Calculated properties

Compound & Case & Theory & Remark & Mean internuclear distance r of the bonds taking part in the stretch [Å] \\
\hline
Q³ α-cristobalite SiO2(101) surface (4.9 SiOH nm⁻²) & band of the Hf-N stretch of NH bonded to C and Hf (one mode per cell) at the reacting site after the step O-HfCl3* + MeNH2 → O-HfCl2(NHMe)* + HCl (earlier: HfCl4 binds at O-H and loses Cl as HCl), cell area 1.6 nm² & GGA-PBEsol & another conformer than in r2SCAN+rVV10; the product may have lower forms & 2.058 \\